r2SCAN+D3(BJ) predicts that tetragonal Cs4 O4 Rh1 [I4/m] (remark: not the ground state) has a volume of 24.1 Å³/atom.
DFT-PBEsol predicts that triclinic Cu4 Se7 Si2 Te1 Zn2 [P1] has a volume of 21.4 Å³/atom.